Simulation summary

compound; method; remark; forward energy barrier measured from the nearest reactant-side minimum along the reaction path [eV]; reverse activation barrier from the local minimum immediately after the transition state [eV]
bond scission of adsorbed CH₂CCHC(CH₂)OH that gives CH₂CCHC(CH₂)O* and H* on molybdenum (111); non-spin-polarized r2SCAN+rVV10//rev-vdW-DF2 in VASP; "the same calculation in rev-vdW-DF2 missed its lab check; these minima needn't be the lowest"; 0.169; 1.361